Calculations on SiC [No. 216] (uniaxial strain εzz, z ⊥ (110), εxx = εyy = εxy = 0) with r2SCAN yield a P-wave modulus M at small strain of 537 GPa.
Calculations on RuSi [No. 221] (uniaxial strain εzz, z ⊥ (100), εxx = εyy = εxy = 0) with r2SCAN yield a P-wave modulus M at small strain of 543 GPa.